Calculated properties

crystal  space group  system  method  remark  result
Al₃As₂InN₂  No. 156  +1.2% shear strain between [1-100] and [11-20]  r²SCAN  -  density of states within about 0.2 eV of the Fermi energy 0.054 states/eV per atom; strain energy per atom 0.269 meV atom⁻¹; shear stress τ 0.435 GPa
AsBaLi  No. 194  -  PET-OMat-S (machine-learned potential)  -  mean atomic volume 28 Å^3/atom
Hg₂SSe₃Te₂  No. 8  -0.75% biaxial strain in the (001) plane  r2SCAN+D3(BJ)  -  strain energy per atom 1.035 meV atom⁻¹; ⟨σ_∥⟩ (tension positive) -0.838 GPa
GaLiPdZr  No. 216  -  SOGGA  -  elastic stiffness constant C44 100.6 GPa; VRH Poisson's ratio 0.277; longitudinal acoustic velocity (polycrystalline average) 5.412 km/s; polycrystalline transverse sound velocity 3.006 km/s; Debye characteristic temperature from elastic data 402.4 K
CrCo2  Immm  -  PBEsol  -  enthalpy of formation 0.0 eV atom⁻¹
Al₃InMg₂Se₈  No. 166  -  PBEsol  -  electron band mass 0.27 m₀
C54 Ge₂Ti  -  +0.5% biaxial strain in the (001) plane  LDA  -  density of states within about 0.2 eV of the Fermi energy 0.342 states/eV per atom; strain energy per atom 0.503 meV atom⁻¹; ⟨σ_∥⟩ (tension positive) 1.229 GPa
Ca2AuMg  P4/mmm  -  BLYP  -  lowest optical phonon frequency at Γ (imaginary shown as negative) 36.63 cm⁻¹
SrTiNb2O8  C2/m  -  HSE12s  doubtful  hole effective mass (harmonic mean over directions) 1.703 m₀
NbTaW₃  No. 107  -  r²SCAN  -  cell parameter a 3.210 angstrom; c-axis length 16.12 angstrom; theoretical density 16.50 g/cc; average nearest-neighbor distance 2.761 angstrom
Cl₆MoNa  No. 148  +2% uniaxial strain along [0001]  PBEsol  -  density of states within about 0.2 eV of the Fermi energy 0.683 states/eV per atom; spin polarization near the Fermi level 99.40 %; largest local spin magnetic moment μ_spin 0.729 μ_B; strain energy per atom 0.489 meV atom⁻¹; uniaxial stress (tension positive) 0.308 GPa
HfNbSi  Ima2  on the lattice of HfWSi  HISS  -  density of states within about 0.2 eV of the Fermi energy 0.442 states/eV per atom
S₄Sc₂Sn  No. 12  -  r2SCAN+SOC  -  hole effective mass (harmonic mean over directions) 0.546 m₀
CNbSi  No. 129  -  PET-MAD-S 1.6 (machine-learned potential)  -  elastic stiffness constant C44 19.88 GPa; VRH Poisson's ratio 0.358
BaCdAl  I4/mmm  -  r²SCAN  -  calculated E_gap 0.0 eV
zinc-blende AsGa  No. 216  +2% biaxial strain in the (110) plane, other dimensions held  GFN1-xTB (tight binding)  -  strain energy per atom 7.762 meV atom⁻¹; ⟨σ_∥⟩ (tension positive) 2.443 GPa
GeSiSnSr₂  No. 6  -  r2SCAN+SOC  -  mean atomic volume 28 Å^3/atom
CdS₃SeZn₃  No. 160  +4.5% shear strain between [0001] and [11-20]  PET-MAD-S 1.6 (machine-learned potential)  -  strain energy per atom 2.804 meV atom⁻¹; shear stress τ 0.951 GPa
CoCuPt₈  No. 65  -  PET-OMat-S (machine-learned potential)  -  enthalpy of formation 0.0 eV atom⁻¹
H₂INaS  No. 51  -  PET-OMat-S (machine-learned potential)  -  lowest optical phonon frequency at Γ (imaginary shown as negative) 37.26 cm⁻¹
La6SbAs2Te3  C2/m  -  HSE06  -  density of states within about 0.4 eV of the Fermi energy 0.352 states/eV per atom; highest phonon frequency at q = 0 for the cell used in the calculation 165.8 cm⁻¹
Cd3Zn3S2Te4  P3m1  -  LDA  -  mean atomic volume 27 Å^3/atom
SnS2  Fd-3m  -  rVV10  -  mean atomic volume 24 Å^3/atom
CsRbSbF5  Amm2  +0.8% biaxial strain in the (100) plane  DSH  -  calculated minimum direct band gap 8.631 eV